Computed values

amorphous In-Ga-Zn-O (In:Ga:Zn = 2:1:1), O atom (bonded to 1 In, 1 Ga and 1 Zn; 3.59 Å from the defect) at an O vacancy holding two H (charge +2; as one H on metal and a hydroxyl; the missing O was bonded to 4 In; nearest metals In at 2.0 Å, In at 2.3 Å, In at 2.4 Å, In at 2.7 Å and In at 3.6 Å) by DFT (r2SCAN) (remark: such values missed their lab check; a learned potential made the glass) -> quadrupole coupling C_Q of ¹⁷O 5.56 MHz, field-gradient asymmetry η 0.47
amorphous In-Ga-Zn-O (In:Ga:Zn = 2:3:1), O atom (bonded to 3 Ga; 3.54 Å from the defect) at an O vacancy (charge +2; the missing O was bonded to 1 In, 1 Ga and 1 Zn; nearest metals In at 2.8 Å, Zn at 2.9 Å, Ga at 3.1 Å, In at 3.3 Å and Ga at 3.5 Å) by DFT (r2SCAN) (remark: such values missed their lab check; a learned potential made the glass; includes a lasting rearrangement of the glass) -> quadrupole coupling C_Q of ¹⁷O 5.61 MHz, field-gradient asymmetry η 0.22
amorphous In-Ga-Zn-O (In:Ga:Zn = 1:2:1), O atom (bonded to 1 In and 2 Ga; to 2 In and 2 Ga without the defect; 3.16 Å from the defect) at an O vacancy (charge +2; the missing O was bonded to 3 In; nearest metals In at 2.3 Å, In at 2.5 Å, In at 2.7 Å, Ga at 3.3 Å and Ga at 3.9 Å) by DFT (r2SCAN) (remark: such values missed their lab check; a learned potential made the glass) -> quadrupole coupling C_Q of ¹⁷O 3.31 MHz, field-gradient asymmetry η 0.40
non-crystalline InGaZnO4 formed by cooling at 270 kelvin per picosecond, O atom (bonded to 1 In, 1 Ga and 1 Zn; 3.14 Å from the defect) at an O vacancy (charge 0; the missing O was bonded to 1 In, 1 Ga and 1 Zn; nearest metals Ga at 1.6 Å, In at 2.4 Å, Zn at 2.5 Å, Zn at 2.8 Å and In at 3.0 Å) by HSE06 on r²SCAN geometries (remark: such values missed their lab check; a learned potential made the glass; it may ionize in a larger cell) -> quadrupole coupling C_Q of ¹⁷O 3.94 MHz
amorphous In-Ga-Zn-O (In:Ga:Zn = 1:3:2), O atom (bonded to 1 In, 2 Ga and 1 Zn; 2.70 Å from the defect) at an O vacancy holding one H (charge +1; as H on metal; the missing O was bonded to 1 In and 2 Ga; nearest metals Ga at 1.9 Å, Ga at 1.9 Å, In at 2.7 Å, Zn at 3.4 Å and In at 3.5 Å) by LAK on r²SCAN geometries (remark: such values missed their lab check; a learned potential made the glass) -> quadrupole coupling C_Q of ¹⁷O -3.44 MHz
amorphous In-Ga-Zn-O (In:Ga:Zn = 1:1:2), O atom (bonded to 4 Zn; 3.92 Å from the defect) at interstitial H (charge -1; as a hydroxyl; nearest metals Zn at 2.5 Å, In at 2.6 Å, Zn at 2.6 Å, Zn at 2.9 Å and Zn at 3.0 Å) by LAK on r²SCAN geometries (remark: such values missed their lab check; a learned potential made the glass; it may ionize in a larger cell; metals trap two of the electrons, and in HSE06 such forms are almost never as stable as charge +1; includes a lasting rearrangement of the glass) -> quadrupole coupling C_Q of ¹⁷O 2.23 MHz
amorphous In-Zn-O with In:Zn = 5:1, O atom (bonded to 3 In at 2.06 to 2.27 Å), quenched, defect-free, sample ID 2 by HSE06 on r²SCAN geometries (remark: such values missed their lab check; a learned potential made the glass) -> quadrupole coupling C_Q of ¹⁷O 5.74 MHz
amorphous In-Ga-O with In:Ga = 1:1, O atom (bonded to 2 In and 1 Ga; to 3 In and 1 Ga without the defect; 2.19 Å from the defect) at an O vacancy (charge +2; the missing O was bonded to 2 In and 1 Ga; nearest metals In at 2.2 Å, In at 2.2 Å, Ga at 2.3 Å, Ga at 3.5 Å and Ga at 3.5 Å) by LAK on r²SCAN geometries (remark: such values missed their lab check; a learned potential made the glass) -> quadrupole coupling C_Q of ¹⁷O 4.95 MHz
a-In2O3, O atom (bonded to 3 In; 2.97 Å from the defect) at an O vacancy (charge +2; the missing O was bonded to 4 In; nearest metals In at 2.3 Å, In at 2.5 Å, In at 2.5 Å, In at 2.6 Å and In at 3.1 Å) by HSE06 on r²SCAN geometries (remark: such values missed their lab check; a learned potential made the glass) -> quadrupole coupling C_Q of ¹⁷O 6.40 MHz
amorphous In-Ga-Zn-O (In:Ga:Zn = 3:2:1), O atom (bonded to 1 In, 1 Ga and 1 Zn at 1.85 to 2.16 Å) (the lower in coupling of 2 such), quenched, defect-free, sample ID 1 by LAK on r²SCAN geometries (remark: such values missed their lab check; a learned potential made the glass) -> quadrupole coupling C_Q of ¹⁷O 5.31 MHz
amorphous In-Zn-O with In:Zn = 1:1, O atom (bonded to 2 In and 2 Zn; 3.57 Å from the defect) at interstitial H (charge -1; as a hydroxyl; nearest metals Zn at 2.5 Å, Zn at 2.5 Å, Zn at 2.6 Å, In at 2.6 Å and In at 2.6 Å) by HSE06 on r²SCAN geometries (remark: such values missed their lab check; a learned potential made the glass; metals trap two of the electrons, and in HSE06 such forms are almost never as stable as charge +1) -> quadrupole coupling C_Q of ¹⁷O 3.32 MHz
amorphous In-Ga-Zn-O (In:Ga:Zn = 1:1:4), O atom (bonded to 1 Ga and 3 Zn; 2.81 Å from the defect) at interstitial H (charge -1; as a hydroxyl; nearest metals Ga at 2.4 Å, Zn at 2.5 Å, Zn at 2.6 Å, Ga at 2.8 Å and Ga at 3.0 Å) by LAK on r²SCAN geometries (remark: such values missed their lab check; a learned potential made the glass; it may ionize in a larger cell; metals trap two of the electrons, and in HSE06 such forms are almost never as stable as charge +1) -> quadrupole coupling C_Q of ¹⁷O 2.22 MHz